DFT results

a-ZrO₂, bromine substituting for oxygen, site-to-site average by HSE06 (remark: this method missed its lab check; a learned potential made the glass; only 2 of 6 sites gave a value) → vertical level above valence band (charge -1 to 0) 3.87 eV, vertical level below conduction band (charge -1 to 0) 1.38 eV